Computed values

r²SCAN gives ZrCoPdAl intermetallic [F-43m] an imaginary part of the interband dielectric function at 3 eV of 12 and an imaginary part of the interband dielectric function at 5 eV of 12.
r²SCAN gives PdAuGa4 intermetallic [I4_1/amd] a ΔH_f of -0.34 eV/atom.
r2SCAN + spin-orbit coupling predicts that At3Fr2Rb [P-3m1] has a spin splitting ΔE_VB of 0.00 meV, an α (VB spin splitting) of 0.00 eV Å, a spin-splitting energy ΔE (CB) of 0.00 meV and a SOC-induced spin-splitting parameter α (conduction band) of 0.00 eV Å.
r2SCAN+U gives RbAc2CoO5 [P4/mbm] an actinium 5f occupation number per atom of 0.4, a centre of gravity of the occupied Ac 5f states with respect to the top of the valence band of -1.67 eV, an oxygen 2p occupation number per atom of 4.8 and a centre of gravity of the occupied O 2p states with respect to the top of the valence band of -1.76 eV.
r2SCAN+rVV10 gives FrHgAmSe3 (francium mercury americium selenide) [Cmcm] a DOS at E_F with SOC of 0.48 per eV per atom.
r²SCAN predicts that Zr5Sb4 (zirconium antimonide) [P6_3/mcm] has an unscreened plasma frequency of 3.08 eV, a √⟨v_F²⟩ of 3.20 ×10⁵ m/s, a ρλ of 19.4 ×10⁻¹⁶ Ω m², a ħω_p,min of 2.49 eV, a largest intraband plasma frequency of 4.00 eV and a ρλ product along the best axis of 12.8 ×10⁻¹⁶ Ω m².
r²SCAN gives Zr3RuAl3Si2 (zirconium ruthenium aluminum silicide) [P-62m] a free-carrier plasma energy without interband screening of 2.82 eV, a minimum unscreened ħω_p over polarizations of 2.73 eV, a lowest plasmon frequency of 17.87 eV, a fraction of incident sunlight absorbed by an opaque specimen of 47 %, a visible light transmittance of a 10 nm film of 22 % and an energy width ΔE of the hyperbolic window of 0.00 eV.
r²SCAN predicts that CuAl2 intermetallic [I4_1/amd] has a real part of the dielectric function at 633 nm of -23 and an imaginary relative permittivity (2nk) at 633 nm of 33.